Simulation summary

Task: estimate the MACE-MPA-0 (machine-learned potential) result for Zr$_{2}$Sc$_{2}$Co$_{3}$Ga [P4mm, #99] (superlattice, 2/2 stacking).
Answer: enthalpy of formation -0.38 eV/atom

Q: What does DFT-r2SCAN give for CuHg$_{2}$GaSe$_{4}$ [I$\bar{4}$2m, #121]?
A: The enthalpy of formation is -0.40 eV/atom.

Q: What does DFT (LDA) give for Ca2La2Zn2Al [R-3m] (2 + 2 superlattice) (remark: doubtful: it includes the strain energy of another functional's geometry)?
A: The enthalpy of formation is -0.11 eV/atom.

Q: What does DFT (LDA) give for an ultrathin sheet of Mn$_{2}$Ga$_{2}$Se$_{5}$ (two monolayers in the same orientation, selenium above gallium)?
A: The electronic density of states near the Fermi level (within about 0.2 eV) is 0.284 states/eV per atom and the maximum site-projected spin moment is 4.072 μ_B.

Q: What does DFT-PBEsol give for Al$_{2}$Ga$_{2}$Se$_{3}$STe$_{2}$ [Cm, #8] (superlattice, 1/1 stacking)?
A: The electron effective mass is 0.30 mₑ.

Task: estimate the DFT-HSE06 result for C15 HfCr$_{2}$.
Answer: VRH Poisson's ratio 0.357, polycrystalline longitudinal sound velocity 5.293 km/s, polycrystalline shear wave velocity 2.493 km/s and Θ$_{D}$ (elastic) 342.9 K

Q: What does PET-OMat-S (machine-learned potential) give for Ca$_{2}$PtRhSi$_{2}$ [P$\bar{4}$m2, #115] (superlattice, 1/1 stacking)?
A: The G$_{VRH}$ is 43.06 GPa, the VRH Young's modulus is 105.3 GPa, the frequency of the highest optical mode at Γ in the computed cell is 318.6 cm^-1, the VRH Poisson's ratio is 0.223, the polycrystalline longitudinal sound velocity is 4.494 km/s and the polycrystalline shear wave velocity is 2.683 km/s.

Q: What does PET-MAD-S 1.6 (machine-learned potential) give for AlGaN$_{2}$ [P3m1, #156] (superlattice, 3/3 stacking)?
A: The cell volume per atom is 10.9 Å^3/atom.

Q: What does DFT-r2SCAN give for HfZrNi$_{2}$Au$_{2}$Si$_{4}$ [P$\bar{4}$m2, #115] (superlattice, 1/1 stacking)?
A: The cell volume per atom is 15.2 Å^3/atom.

Q: What does DFT-r2SCAN give for NbMoAs$_{2}$ [C2, #5] (superlattice, 3/3 stacking)?
A: The average distance between Nb and its 6 nearest neighbours is 2.605 Å and the average distance between Mo and its 6 nearest neighbours is 2.578 Å.

Q: What does DD-PBE0 give for BaPbTi2O6 [P4mm] (2 + 2 superlattice)?
A: The strong-absorption edge at α = 10 × 10⁴ cm⁻¹ is 4.236 eV, the 589 nm reflectivity is 17.67 %, the n(589 nm) is 2.451, the optical extinction coefficient at a wavelength of 589 nm is 0.000, the n(193 nm) is 2.197 and the optical extinction coefficient at a wavelength of 193 nm is 1.156.

Task: estimate the DFT-PBEsol result for Cu$_{3}$AsSe$_{4}$ [P$\bar{4}$3m, #215].
Answer: cell volume per atom 21.2 Å^3/atom

Task: estimate the DFT-r2SCAN result for CuBSeS [I212121] (1 + 1 superlattice).
Answer: strong-absorption edge at α = 10 × 10⁴ cm⁻¹ 2.936 eV, 589 nm reflectivity 27.94 %, n(589 nm) 3.243, optical extinction coefficient at a wavelength of 589 nm 0.004, n(193 nm) 2.808 and optical extinction coefficient at a wavelength of 193 nm 1.421

Q: What does r2SCAN+rVV10 give for trigonal In2As2TeSSe4 [P3m1] ((1,1) superlattice)?
A: The hole eff. mass (directional harmonic avg.) is 0.778 mₑ.

Q: What does DFT (LDA) give for Co$_{4}$Ag$_{2}$AlSn [P4/mmm, #123] (superlattice, 1/1 stacking)?
A: The total magnetic moment per atom is 0.31 μ_B/atom.

Task: estimate the PET-OMAD-S (machine-learned potential) result for HfPd$_{2}$Cu [P4/mmm, #123].
Answer: cell volume per atom 15.1 Å^3/atom